First-principles data

Compound  Symmetry  System  Theory  Calculated lowest direct band-gap energy E_dir [eV]
K4InBr5(001) surface  I4/m  film thickness 13.1 Å  WC  3.554
YCuSe2(11-20) surface  P3m1  film thickness 8.1 Å  hybrid DFT (HSE06)  2.613
W2RuSe4(100) surface  P-1  film thickness 13.1 Å  DFT-PBEsol  0.538
Sr2SeBr2  R-3m  -  DFT (r2SCAN)  4.312